DFT results

gaseous Sb(NCO)3, name: tris(isocyanato)antimony by ωB97M-V//ωB97X-D3(BJ) → weight of N-centered 2p orbitals in the vertical-ionization hole orbital 43 %, weight of O-centered 2p orbitals in the vertical-ionization hole orbital 20 %, weight of Sb-centered 5p orbitals in the vertical-ionization hole orbital 17 %, weight of Sb-centered 5s orbitals in the vertical-ionization hole orbital 14 %, r.m.s. radius of the orbital that loses an electron on vertical ionisation 2.4 Å
gaseous Sc(NHMe)3, name: tris(methylamido)scandium by ωB97M-V//ωB97X-D3(BJ) → weight of N-centered 2p orbitals in the vertical-ionization hole orbital 81 %, weight of H-centered 1s orbitals in the vertical-ionization hole orbital 11 %, weight of Sc-centered 3d orbitals in the vertical-ionization hole orbital 4 %, r.m.s. radius of the orbital that loses an electron on vertical ionisation 1.7 Å